First-principles data

Rb3AgPu2S6 (space group C2/m); r2SCAN+rVV10 shifted to the HSE06 gap; long-wavelength index of refraction: 2.48; electronic dielectric constant: 6.17; n(589 nm): 2.28; optical birefringence (λ → ∞): 0.467; birefringence at 589 nm: 0.393; photon energy hν at the 1 per micron onset of direct absorption: 1.44 eV
Na3 Sb2 Sc1 Se6 (space group C2/m, no. 12); r2SCAN+rVV10 shifted to the HSE06 gap; long-wavelength index of refraction: 3.14; electronic dielectric constant: 9.89; n(589 nm): 4.31; optical birefringence (λ → ∞): 0.499; birefringence at 589 nm: 1.555; photon energy hν at the 1 per micron onset of direct absorption: 2.15 eV